Calculated properties

Crystal; Space group; Theory; Result
InNaSe; No. 123; LDA; "elastic constant C13 -3.00 GPa; elastic constant C33 119.0 GPa; elastic constant C44 4.36 GPa; Poisson's ratio (Hill average) 0.276; longitudinal speed of sound in a polycrystal 3.139 km/s; transverse speed of sound in a polycrystal 1.746 km/s"
Eu2AlTaO6; No. 225; PBE+U; formation energy -3.46 eV per atom